Crystal & Space group & System & Method & Remark & Result \\
\hline
(110) LaYAg$_2$ surface & P4/mmm, no. 123 & 7.7 Å thick layer & DFT-r2SCAN & - & density of states within about 0.2 eV of the Fermi energy 0.944 states/eV per atom \\
MgNi2Ga & - & (110) film, about 8 Å thick, with In for the outermost Ga & DFT-PBEsol & doubtful & density of states within about 0.2 eV of the Fermi energy 0.488 states/eV per atom \\
(10$\bar{1}$0) YbNiAl surface & P$\bar{6}$2m, no. 189 & 17.1 Å thick layer & DFT-HSE06 & doubtful & density of states within about 0.2 eV of the Fermi energy 0.465 states/eV per atom \\
GdCoSi3 & I4mm & (100) surface, 8.1 Å film & DFT-r2SCAN & - & density of states within about 0.2 eV of the Fermi energy 0.385 states/eV per atom; spin polarization near E$_F$ -19.29 %; largest single-site spin moment (m$_{max}$) 7.083 Bohr magnetons \\
FeCo5Zn2 & I4/mmm & (100) surface, 7.9 Å film & DFT-HSE06 & - & density of states within about 0.2 eV of the Fermi energy 0.202 states/eV per atom; spin polarization near E$_F$ 3.45 %; largest single-site spin moment (m$_{max}$) 3.294 Bohr magnetons \\
TiIn & Pmma, no. 51 & - & DFT-r2SCAN & - & density of states within about 0.2 eV of the Fermi energy 0.985 states/eV per atom \\
Hf2NbCN2 & I4mm & - & rMS-RPBEl & - & density of states within about 0.2 eV of the Fermi energy 0.292 states/eV per atom \\
(001) NiCu$_3$ surface & Pmmn, no. 59 & 8.6 Å thick layer & HSE12s & - & density of states within about 0.2 eV of the Fermi energy 0.252 states/eV per atom \\
HfTi$_2$C$_2$N & I4mm, no. 107 & - & DFT-HSE06 & - & density of states within about 0.2 eV of the Fermi energy 0.192 states/eV per atom \\
SrIrCoB$_2$ & I$\bar{4}$m2, no. 119 & - & DFT (LDA) & - & density of states within about 0.2 eV of the Fermi energy 0.221 states/eV per atom \\
TiRu2Si & Fm-3m & (110) surface, 14.7 Å film & r²SCAN+SOC & - & density of states within about 0.2 eV of the Fermi energy 0.278 states/eV per atom \\
(100) W$_2$IrRh surface & I4/mmm, no. 139 & 5.8 Å thick layer & r²SCAN+D3(BJ) & - & density of states within about 0.2 eV of the Fermi energy 0.871 states/eV per atom \\
Rh$_2$AgGa$_2$ & P4/mbm, no. 127 & - & optPBE-vdW & - & density of states within about 0.2 eV of the Fermi energy 0.373 states/eV per atom \\
PdZrAs2 & P4/nmm & (100) surface, 13.5 Å film & DFT-r2SCAN & - & density of states within about 0.2 eV of the Fermi energy 0.544 states/eV per atom \\
(110) CaY$_5$Ru$_4$ surface & P4/mmm, no. 123 & 9.6 Å thick layer & DFT-HSE06 & - & density of states within about 0.2 eV of the Fermi energy 0.610 states/eV per atom \\
Co$_3$Ni & Pm$\bar{3}$m, no. 221 & - & DFT-HSE06 & doubtful: the cells may be in different spin or electronic states, so their differences needn't come from the stated change & density of states within about 0.2 eV of the Fermi energy 0.387 states/eV per atom; spin polarization near E$_F$ -45.30 %; largest single-site spin moment (m$_{max}$) 2.034 Bohr magnetons \\